Computed values

Q: What does r2SCAN give for the (10-14) facet of TiNbC2 [R-3m]?
A: The work function is 3.8 eV.

Task: estimate the r2SCAN result for the (110) facet of CsCl-type MgAu.
Answer: work function 4.1 eV

Q: What does PBEsol give for the (013) facet of BaNi2P4 [Cccm] (without spin polarization)?
A: The work function is 3.9 eV.

Q: What does r2SCAN give for the (11-20) surface of ZrSn2 [P6222]?
A: The work function is 3.9 eV.

Task: estimate the r2SCAN+rVV10 result for the (001) surface of La4LuON4 [C2/m].
Answer: work function 2.6 eV

Task: estimate the r2SCAN result for the (11-20) facet of Fe4CoGa2 [R-3m].
Answer: work function 4.7 eV

Task: estimate the r2SCAN result for the (112) facet of La3AlC [Imma].
Answer: work function 2.7 eV

Task: estimate the r2SCAN result for the (11-24) facet of TaW3N6 [P6_3/mcm].
Answer: work function 4.9 eV

Task: estimate the r2SCAN result for the (11-20) facet of Ti3Fe2Co4GaGe2 [P3m1].
Answer: work function 4.4 eV

Q: What does r2SCAN give for the (116) facet of Pd5Pt4Bi [I4/mmm]?
A: The work function is 5.0 eV.

Q: What does r2SCAN give for the (100) facet of CaNiGa3 [I4mm] (without spin polarization)?
A: The work function is 4.0 eV.

Task: estimate the r2SCAN result for the (100) facet of Ba4ZnO [Cmcm].
Answer: work function 2.3 eV

Task: estimate the r2SCAN result for the (101) facet of CoAs [Pnma].
Answer: work function 5.1 eV

Q: What does r2SCAN give for the (111) facet of NbNiB [Cmcm] (without spin polarization)?
A: The work function is 4.5 eV.

Task: estimate the r2SCAN result for the (131) facet of Sc2Hf3P6 [C2/m].
Answer: work function 4.7 eV

Task: estimate the r2SCAN result for the (101) facet of L10 NbIr.
Answer: work function 4.2 eV